α-cristobalite SiO₂(101) surface with 4.9 single silanol groups per nm², band of the Si-O stretch of OH bonded to Hf and Si (one mode per cell) at the reacting site after the step O-HfI3* + H2S → O-HfI2(SH)* + HI (earlier: HfI4 binds at O-H and loses I as HI), 1.6 nm² cell; r²SCAN+rVV10 (remark: the product may have lower forms); average length of the bonds undergoing the stretching vibration 1.680 angstrom; bond-parallel Cartesian force constant k_∥ between the two bonded atoms 18.0 eV/Å²